VMoS3Se (space group P3m1) by rVV10 → mass per unit volume 4.723 g/cm3, mean nearest-neighbour distance 2.433 Å, lattice constant a 3.252 Å, unit-cell edge length c 24.72 Å, mean bond length between the Mo site and its 6 nearest neighbours 2.495 Å
CsRbV2N4 (space group F-43m), -1.2% biaxial strain in the (001) plane by hybrid DFT (HSE06) → mass per unit volume 4.504 g/cm3, mean nearest-neighbour distance 2.180 Å, minimum distance from Cs to its nearest neighbors 3.386 Å, d<sub>max</sub> from Cs to its first coordination shell 3.559 Å, strain perpendicular to the (001) plane 1.477 %